[rVV10] KH2I in P21/m: me* = 0.46 m₀
[r2SCAN] tetragonal ordered In0.5Ga0.25Al0.25Sb in P-4m2: me* = 0.03 m₀
[TM] MgHg2Te3 in Cmc21: me* = 0.07 m₀
[r2SCAN] SnZn3Se4 in R3m: me* = 0.62 m₀
[LDA (VWN)] rhombohedral PbAs2Te4 in R-3m: me* = 0.09 m₀
[r2SCAN+D3(BJ)] monoclinic La2GaSbTe6 in Cm (remark: doubtful: the gap is so narrow that the bands may be inverted): me* = 0.30 m₀
[AM05] trigonal ordered AlP0.5As0.375Sb0.125 in P3m1: me* = 0.38 m₀
[BEEF-vdW] orthorhombic LuIn2Ga2N5 in Imm2: me* = 0.10 m₀
[LDA] triclinic Ag2AlBTeSe3 in P1: me* = 0.14 m₀
[r2SCAN] trigonal Cd3Zn3Se5Te in P3m1: me* = 0.11 m₀
[PBEsol] CdAsP in C2: me* = 0.26 m₀
[PBEsol] Rb2ZnH4 in I4/mmm: me* = 0.33 m₀
[HSE06+D3(BJ)] SOCl2 in P21/m (remark: doubtful): me* = 2.32 m₀
[PBEsol] rhombohedral ordered Cd0.75Zn0.25S0.25Te0.75 in R3m (remark: doubtful: the gap is so narrow that the bands may be inverted): me* = 0.06 m₀
[HSE06] Ca4MgZnO6 in C2/m: me* = 0.40 m₀
[PBEsol] tetragonal ordered Rb1.5K0.5O in P-4m2: me* = 0.35 m₀